crystal, symmetry, system, theory, density of states within about 0.2 eV of the Fermi level [states/eV per atom]
Ba5O4, "I4/m, tetragonal", -, HLE17, 0.367
HfCo6Si6, "P6/mmm, hexagonal", "(10-11)-oriented surface, d_slab = 3.7 Å", DFT (PBEsol), 0.967
Sc4Zn, "I4/mmm, tetragonal", "(101)-oriented surface, d_slab = 12.7 Å", GAM, 1.552
Hf3Mo2Pd, "Cmmm, orthorhombic", "(010)-oriented surface, d_slab = 13.7 Å", HSE06 hybrid DFT, 0.676